Compound; Symmetry; Case; Theory; Remark; Result
gas-phase reaction Zr(SH)4 → Zr(SH)3 + SH; -; -; a collision-limit estimate on CCSD(T)//PBE0-D3(BJ); not checked against measurements; "log10 k_∞ (s⁻¹), upper bound, 200 °C -22.2; log10 k_∞ (s⁻¹), upper bound, 300 °C -15.1; log10 k_∞ (s⁻¹), upper bound, 400 °C -10.1"
gaseous SnH2(NMe2)2; -; name: bis(dimethylamido)dihydridotin; PBE0-D3(BJ)//ωB97X-D3(BJ); not checked against measurements; "vertical ionization energy 7.50 eV; adiabatic IE 7.06 eV"
Si(001)-(2×1):H surface (termination intact outside the sites involved); -; band of the antisymmetric Si-H stretch of SiH3 bonded to Ge (2 modes per cell) at the reacting site after the step Si2H6(g) → SiH3* + SiH3* (at neighbouring atoms of two dimers in one row (bare Si and bare Ge)), lateral cell size 2.4 nm²; GGA-PBEsol; "not checked against measurements; the product may have lower forms"; out-of-plane IR intensity per cell 5.5 km/mol
gas-phase reaction VEt4 → VEt3 + Et; -; -; ωB97M(2)//PBE0-D3(BJ); -; bond dissociation enthalpy (BDE) at 298 K 203.1 kJ mol⁻¹
Mo(CH2CHCH2)4_ads on molybdenum (110); -; -; rev-vdW-DF2; -; "vibrational zero-point energy change accompanying adsorption -0.42 eV; q_ads (Bader) -1.65 e; ΔWF on adsorption, 1.75 nm² per adsorbate -0.73 eV; maximum harmonic vibrational wavenumber of the adsorbate 3098 cm⁻¹"
cristobalite-like germanium(IV) selenide; I-42d, #122; Sn_Ge, μ_i = μ_i(pure element) for every species; HSE; not checked against measurements; "ΔH_f (E_F = E_VBM + E_g/2) -0.04 eV; favoured charge state with the Fermi energy at the middle of the band gap 0.00 e; defect formation energy at the valence band maximum (q = 0) -0.04 eV; defect formation energy at the valence band maximum (q = -2) 4.39 eV"
the aqueous cleavage of the P-O bond of PO(OH)2-OPO(OH)2 (a cluster model of phosphosilicate glass) by acid hydrolysis with H3O⁺; -; 3 further explicit waters, etchant at 1 mol/L, associative path; LC-ωPBE-D3(BJ)/SMD//B3LYP-D4; "this method missed its lab check; the change with temperature is unreliable; probably too high, as the hydronium must stay beside the bond"; "decadic logarithm of the Eyring–Polanyi rate per bond in s⁻¹ at 80 °C with etchant at 1 mol dm⁻³ 0.3; decadic logarithm of the Eyring–Polanyi rate per bond in s⁻¹ at 160 °C with etchant at 1 mol dm⁻³ 0.7"
short-circuited metal-ferroelectric-metal capacitor of P4mm BaTiO3(001) with RuO2-terminated SrRuO3(001) as the metal; -; 17 cation planes thick, ending in BaO, cubic perovskite SrRuO3 strained to fit the film, abrupt single-domain model, with Sr in place of all the outermost cations at its top interface; PBEsol on r2SCAN+rVV10 geometries; "not checked against measurements; sensitive to spin; a band edge may be pinned at the Fermi level; such voltages were far off in lab checks, mostly with the wrong sign"; V_bi at D = 0 (top electron barrier minus bottom) 0.06 V